Crystal; Space group; Case; Functional; Remark; Result
Zn3SSeTe; P3m1; -; SevenNet-0 (machine-learned potential); -; mean atomic volume 24.4 Å^3/atom
cubic VC; -; +0.8% biaxial strain in the (001) plane; GFN1-xTB (tight binding); without LO-TO splitting; ω_max(Γ) 449 cm^-1